freestanding Hf0.5Zr0.5O2 membrane with (010) faces and 6 cation layers, derived from the centrosymmetric Pbcn polymorph, hkl relative to a 4.9 Å × 5.7 Å × 5.2 Å cell, alternating Hf and Zr cation planes, each surface covered with 1 H2O per 26 Å² cell / PBEsol on r²SCAN+rVV10 geometries (remark: the same calculation in r2SCAN+rVV10 missed its lab check; it may have no barrier to the lower form; only metastable) / E_surf (mean of both faces, relative to the crystal and free H2O at 0 K): 0.54 J/m^2 / E_ads per H2O on the clean slab (negative if exothermic): -1.261 eV
unsupported 6-cation-layer (001) slab cleaved from ferroelectric o-HfO2 (Pca21), polar axis along c, 1×2 supercell, 1 O²⁻ transferred from the negative to the positive surface per 52 Å² / one-shot HSE06 on r²SCAN+rVV10 orbitals and geometries (remark: not checked against measurements) / E_surf (mean of both faces): 1.88 J/m^2 / relative energy ΔE referenced to monoclinic P21/c bulk: 583.0 meV per cation / parent-crystal ΔE vs. bulk monoclinic (P21/c): 71.9 meV per cation